Computed values

CoCu₅ [No. 65], at 5 GPa / AM05 / net magnetic moment μ: 0.19 Bohr magnetons per atom
Al₅PBi₂Sb₂ [No. 119] / MACE-MPA-0 (machine-learned potential) / GH: 21.81 GPa / E_Hill: 57.96 GPa / C11: 85.75 GPa / C12: 32.76 GPa / C13: 48.11 GPa / C33: 78.63 GPa
SrCa₂TeN₄ [No. 31] / r²SCAN / ΔEf: -0.63 eV per atom
TiFeRhGe [No. 216] / r²SCAN (remark: without LO-TO splitting) / highest Γ-point phonon frequency: 242 cm-1
MnNiTe [No. 160] / SevenNet-0 (machine-learned potential) / ΔEf: -0.14 eV per atom
Sc5Ni [C2/m], at 8 GPa / HSE / calculated bandgap energy: 0.00 eV
CdGa₄Sb₄Se [No. 160] / HSE / calculated smallest valence-to-conduction band gap at the same k-point: 0.737 eV
Ru₂NiPdSi₂ [No. 123] / LAK (remark: doubtful: it includes the strain energy of another functional's geometry) / ΔEf: -0.25 eV per atom
NaScO₂ [No. 166] / r²SCAN / conduction-band effective mass: 0.52 m₀
RbCuC₂ [No. 131] / rMGGAC / conduction-band effective mass: 0.46 m₀
WMo₂O₆ [No. 21] / GGA-PBEsol / ρ_calc: 4.088 g/cm³ / ⟨dNN⟩: 1.844 Å / lattice constant a: 5.637 Å / lattice parameter b: 9.476 Å / lattice parameter c: 7.175 Å / mean distance d_avg of the 4 nearest atoms from the Mo site: 1.881 Å
CrCu₅P [No. 123] / MACE-MPA-0 (machine-learned potential) (remark: not the ground state) / mean atomic volume: 13.4 Å³ per atom
lanthanum stannate pyrochlore, +2.25% shear strain between [001] and [110] / GGA-PBEsol / strain energy: 1.944 meV atom⁻¹ / τ: 1.947 GPa
HfTi₄N₅ [No. 139] / BEEF-vdW / calculated bandgap energy: 0.00 eV
FeCo3Pt [P21/m], +1.5% biaxial strain in the (001) plane / r²SCAN / density of electronic states g(E) within roughly 0.2 eV on either side of the Fermi level: 0.724 states/eV per atom / spin polarisation of the electronic states near the Fermi level: -57.77 % / largest local spin magnetic moment μ_spin: 2.999 μ_B
VPdS₂ [No. 187] / MACE-MPA-0 (machine-learned potential) (remark: without LO-TO splitting) / highest Γ-point phonon frequency: 406 cm-1
Cr₂NbTe₆ [No. 162] / LDA (remark: not the ground state) / ΔEf: -0.18 eV per atom
AuCuIn₂ [No. 156] / r²SCAN+rVV10 (remark: doubtful) / average band velocity magnitude at EF: 8.630 10⁵ m/s
MnP-type nickel monosilicide [No. 62], +3.6% shear strain between [001] and [100] / LDA / density of electronic states g(E) within roughly 0.2 eV on either side of the Fermi level: 0.277 states/eV per atom
Pt5CoAl4 [P4/mmm] / BEEF-vdW (remark: doubtful: it relaxed to a cell whose proportions differ from the given one's by over 8%) / mean atomic volume: 14.6 Å³ per atom
La₂Ir₄Si₄ON [No. 123] / MS1 (remark: doubtful: it includes the strain energy of another functional's geometry) / ΔEf: -1.21 eV per atom
BaAu₂Si [No. 194], on the lattice of BaNi2Si / GGA-PBEsol / bulk modulus B: 175 GPa
Ge₂N₂O [No. 36], +1.5% uniaxial strain along [100], other dimensions held / HSE / ⟨dNN⟩: 1.782 Å / smallest first-neighbour distance of oxygen: 1.757 Å / first-shell O bond distance (max.): 1.757 Å
Ga5P2AsSb2 [Imm2] / PET-OMAD-S (machine-learned potential) / Debye temperature (elastic): 297.8 K